r²SCAN+rVV10//rev-vdW-DF2 predicts that the reaction SiF2I2* → SiF2I* + I* on Si-terminated NiSi2(111) (remark: not checked against measurements) has a reaction energy with each species adsorbed separately of -1.22 eV. transition-state theory with Eckart tunneling on PW6B95-D3(BJ)//ωB97X-D3(BJ) predicts that H + InCl3 → HCl + InCl2 (abstraction, gas phase) (remark: overstated, as the saddle lies below the reactants) has a decadic logarithm of the reaction rate constant in cm³ per molecule per second at 100 °C in the high-pressure limit of -10.0, a decadic logarithm of the reaction rate constant in cm³ per molecule per second at 200 °C in the high-pressure limit of -10.0, a decadic logarithm of the reaction rate constant in cm³ per molecule per second at 300 °C in the high-pressure limit of -10.0 and a decadic logarithm of the reaction rate constant in cm³ per molecule per second at 400 °C in the high-pressure limit of -10.0. RPBE//r²SCAN+rVV10 predicts that the reaction O-H* + W(NtBu)2(NMe2)2 → O-W(NtBu)2(NMe2)* + HNMe2 (first ligand exchange) on hydroxylated α-Al2O3 substrate, (0001) face, bridging OH site density 15.3 nm⁻² (1.37 nm² cell) (remark: r2SCAN+rVV10 missed its lab check on barriers; a lower path may exist; other bonds change too) has a reverse barrier height with respect to the products in their adsorbed state of 0.44 eV. HSE06 predicts that vanadium (V, which isn't a vacancy) on Si's site in α-Si3N4 (space group P31c) (on the 6c site with 4 N neighbours at a mean 1.74 Å) has a shortest V–N bond length, q = +1 of 1.78 Å, a vanadium displacement from the lattice site in the +1 charge state of 0.04 Å, a shortest V–N bond length, q = 0 of 1.82 Å, a vanadium displacement from the lattice site in the 0 charge state of 0.12 Å, a shortest V–N bond length, q = -1 of 1.87 Å and a vanadium displacement from the lattice site in the -1 charge state of 0.20 Å. B2GP-PLYP-D3(BJ)//ωB97X-D3(BJ) gives gaseous SeI3 (name: selenium triiodide) (remark: not checked against measurements; probably a little low, as the bonds to iodine come out too short) a vertical first electron affinity of 3.01 eV. HSE06 predicts that interstitial Mg in AlSb (space group F-43m) (remark: a lower state may be missing; the guest may have taken a host atom's site; spin-orbit coupling matters here, and is left out; this method missed its lab check) has a (2+/0) defect level above the top of the valence band of 0.91 eV and a (2+/0) defect level below the bottom of the conduction band of 0.85 eV. r2SCAN gives the bound H–vacancy pair, with the vacancy on the Zr site, in ZrSi2 (space group Cmcm) (H next to 1 Si and 1 Zr, including the vacancy's formation, H taken from H2 gas, removed Zr referred to the pure element) (remark: not checked against measurements) a dissolution energy neglecting zero-point vibrations of 4.15 eV. r2SCAN gives a single Cu atom adsorbed on the (001) surface (Al/Cu termination) of C2/m-structured CuAl (ideal cut, lowest-energy termination, cell with β = 125°) (remark: this method missed its lab check on pure metals' adatoms) a migration energy along [0-10] of 0.73 eV, an activation energy for diffusion along [0-10] (formation + migration), stoichiometric crystal at 300 °C of 1.67 eV, a migration energy in the [0-10] direction referenced to the lowest metastable state on the path of 0.52 eV, a barrier height for migration crosswise to [0-10] of 1.20 eV, an Ea of diffusion ⊥ [0-10], formation energy included, stoichiometric crystal at 300 °C of 2.14 eV and an ETS − E(lowest metastable state) on the migration path across [0-10] of 1.00 eV. r²SCAN-D4//ωB97X-D3(BJ) gives the gas-phase ion-pair formation e⁻ + MoCl4(NMe2) → MoCl4⁻ + NMe2⁺ + e⁻ (remark: not checked against measurements; a ground state's spin is unsure; the ion is taken intact, though it has a lower isomer) a 0 K thermochemical threshold energy of 7.89 eV. rev-vdW-DF2 predicts that the reaction Ta(N(CH3)2)2(NH2)* → Ta(N(CH3)2)(NH2)* + N(CH3)2* on N-terminated ε-TaN(10-11) has a Ta-N bond length in the transition state (breaking bond) of 2.80 Å, a ν‡ (magnitude of the imaginary frequency, fixed slab) of 125 cm^-1, a net Bader charge of the adsorbate at the transition state of 0.26 e and a ZPE correction to the forward barrier of -0.01 eV. CCSD(T)//ωB97X-D3(BJ) predicts that the gas-phase dissociative ionization e⁻ + HMe-amd → CH3NHC(CH3)NCH2⁺ + H + 2 e⁻ (parent molecule: N,N'-dimethylacetamidine) has a 0 K thermochemical threshold energy of 9.34 eV. rev-vdW-DF2 predicts that the reaction Ru(chd)(CO)3* → Ru(CO)3* + chd* on Ru(10-15) (chd: 1,3-cyclohexadiene) (remark: this method puts whole depositions too far uphill) has a reaction energy with each species adsorbed separately of -1.66 eV.